First-principles data

A surface Zn atom (bonded to 4 O; 2.5 Å below the adsorbate-free surface's top heavy atom) beside the adsorbed product of the step O-AlMe2* + H2O → O-AlMe(OH)* + CH4 (earlier: AlMe3 monomer binds at O-H and loses Me as CH4) on amorphous InGaZnO4 with 6.9 OH per nm² (coverage 0.86 per nm²) was studied in r²SCAN ΔSCF on r²SCAN+rVV10 geometries (remark: its lab check passed, but had no case like this; one small patch, and a learned potential made the glass; the surface is metastable, as it has a lower form; its calibration, in a metal, may not carry over; the product may have lower forms), where its Zn 2p3/2 core ionization energy (relative to the vacuum level of the surface with no adsorbate, calibrated using one experimental peak) equals 1025.97 eV. Within r²SCAN ΔSCF on r²SCAN+rVV10 geometries, a surface Zn atom (bonded to O, and to 2 N of the adsorbate; 1.5 Å above the adsorbate-free surface's top heavy atom) beside the adsorbed product of the step Hf(NMe2)3* → Hf(NMe2)2* + NMe2* (earlier: Hf(NMe2)4 dissociates at its bond to NMe2) on bare wurtzite ZnO(10-10) (coverage 0.75 per nm²) (remark: its lab check passed, but had no case like this; its calibration, in a metal, may not carry over; the product may have lower forms) is found to have a Zn 2p3/2 core ionization energy (relative to the vacuum level of the surface with no adsorbate, calibrated using one experimental peak) of 1027.51 eV.